Q: What does r2SCAN give for a Si dangling bond (backed by three Si, a centre of the Pb family) with added F near the interface of Si2N2O on Si(001) (0.9 Å into the Si from interface 1) (remark: one site in one model; the site was built around H, so may be tight; a lower structure may be missing; not checked against measurements)?
A: The reaction energy ΔE for passivation with a reservoir of F₂ molecules (Fermi level in the middle of the silicon band gap, negative when exothermic) is -4.66 eV and the ΔE_pass (from HF, 1/2 H₂ released, EF at Si midgap, negative if exothermic) is -1.85 eV.